r2SCAN + spin-orbit coupling gives Bi2O2S (Pnnm) (remark: The undoped crystal's own electrons and holes change the coefficient by 10 μV/K or more up to 10¹⁸ per cm³ at 900 K, and the second set's often at heavier doping and lower temperature too. Those values hang on the gap, and on giving electrons and holes the same relaxation time. r2SCAN usually makes a gap too narrow. HSE06 gives these bands a gap of 1.25 eV) a undoped Seebeck coefficient (a, 600 K) of -534 μV/K, a undoped Seebeck coefficient (a, 900 K) of -324 μV/K, a undoped Seebeck coefficient (b, 600 K) of -776 μV/K, a undoped Seebeck coefficient (b, 900 K) of -513 μV/K, a undoped Seebeck coefficient (c, 600 K) of -315 μV/K and a undoped Seebeck coefficient (c, 900 K) of -240 μV/K.

r2SCAN + spin-orbit coupling gives ordered Ba0.5Sr0.5As (P-62m) (remark: The undoped crystal's own electrons and holes change the coefficient by 10 μV/K or more up to 10¹⁸ per cm³ at 600 K and up to 10¹⁹ at 900 K, and the second set's often at heavier doping and lower temperature too. Those values, of which some even have their sign reversed, hang on the gap, and on giving electrons and holes the same relaxation time. r2SCAN usually makes a gap too narrow. HSE06 gives these bands a gap of 0.82 eV) a undoped Seebeck coefficient (300 K) of -412 μV/K, a undoped Seebeck coefficient (600 K) of -304 μV/K and a undoped Seebeck coefficient (900 K) of -292 μV/K.

r2SCAN + spin-orbit coupling predicts that AsNdPd (P63/mmc) (remark: The undoped crystal's own electrons and holes change the coefficient by 10 μV/K or more up to 10²⁰ per cm³ at 300 K, up to 10²¹ at 600 K and up to 10²¹ at 900 K, and the second set's often at heavier doping and lower temperature too. Those values, of which some even have their sign reversed, hang on the overlap, and on giving electrons and holes the same relaxation time. r2SCAN can close a real gap. In the DFT code and without spin-orbit coupling, HSE06 gives these bands no gap) has a undoped Seebeck coefficient (a, 300 K) of -2 μV/K, a undoped Seebeck coefficient (a, 600 K) of 0 μV/K, a undoped Seebeck coefficient (a, 900 K) of 3 μV/K, a undoped Seebeck coefficient (c, 300 K) of -47 μV/K, a undoped Seebeck coefficient (c, 600 K) of -86 μV/K and a undoped Seebeck coefficient (c, 900 K) of -112 μV/K.

r2SCAN + spin-orbit coupling gives Ba2P2Si (P21/c) (remark: The undoped crystal's own electrons and holes change the coefficient by 10 μV/K or more up to 10¹⁸ per cm³ at 600 K and up to 10¹⁹ at 900 K, and the second set's often at heavier doping and lower temperature too. Those values, of which some even have their sign reversed, hang on the gap, and on giving electrons and holes the same relaxation time. r2SCAN usually makes a gap too narrow. HSE06 gives these bands a gap of 0.80 eV) a undoped Seebeck coefficient (best conducting, 300 K) of -454 μV/K, a undoped Seebeck coefficient (best conducting, 600 K) of -288 μV/K, a undoped Seebeck coefficient (best conducting, 900 K) of -224 μV/K, a undoped Seebeck coefficient (second, 300 K) of 150 μV/K, a undoped Seebeck coefficient (second, 600 K) of 76 μV/K and a undoped Seebeck coefficient (second, 900 K) of -320 μV/K.

HSE06 + spin-orbit coupling predicts that In4SeS5 (Pmmn) has a undoped Seebeck coefficient (900 K) of -570 μV/K.

HSE06 + spin-orbit coupling gives ordered Ba0.2Ca0.8Te (C2/m) a undoped Seebeck coefficient (best conducting, 900 K) of -295 μV/K, a undoped Seebeck coefficient (second, 900 K) of -265 μV/K and a undoped Seebeck coefficient (third, 900 K) of -208 μV/K.

r2SCAN + spin-orbit coupling predicts that Hg2Sn2Sr (C2/m) (remark: The undoped crystal's own electrons and holes change the coefficient by 10 μV/K or more up to 10²¹ per cm³ at 300 K, up to 10²¹ at 600 K and up to 10²¹ at 900 K, and the second set's often at heavier doping and lower temperature too. Those values, of which some even have their sign reversed, hang on the overlap, and on giving electrons and holes the same relaxation time. r2SCAN can close a real gap) has a undoped Seebeck coefficient (third, 300 K) of -1 μV/K, a undoped Seebeck coefficient (third, 600 K) of -4 μV/K and a undoped Seebeck coefficient (third, 900 K) of -4 μV/K.

r2SCAN + spin-orbit coupling predicts that ordered Cd0.8Zn0.2O (I4) (remark: The undoped crystal's own electrons and holes change the coefficient by 10 μV/K or more up to 10¹⁹ per cm³ at 300 K, up to 10²⁰ at 600 K and up to 10²⁰ at 900 K, and the second set's often at heavier doping and lower temperature too. Those values, of which some even have their sign reversed, hang on the gap, and on giving electrons and holes the same relaxation time. r2SCAN usually makes a gap too narrow. HSE06 gives these bands a gap of 1.05 eV) has a undoped Seebeck coefficient (300 K) of -198 μV/K, a undoped Seebeck coefficient (600 K) of -90 μV/K and a undoped Seebeck coefficient (900 K) of -64 μV/K.